With r2SCAN+rVV10, we obtain for a vacuum-separated HfO2 (001) slab containing 6 cation layers and constructed from the monoclinic structure (space group P21/c) (La,F co-doped 2×1 cell, 1 La on Hf and 1 F on O per 53 Å² cell, bare, dopants in the outermost cation layer) (remark: not checked against measurements) a mean effective coordination number of La of 4.0, a mean bond length of La of 2.324 Å, a mean Bader charge of La of 2.18 e, a mean number of cations bound to F of 2, a mean bond length of F of 2.380 Å and a mean Bader charge of F of -0.79 e.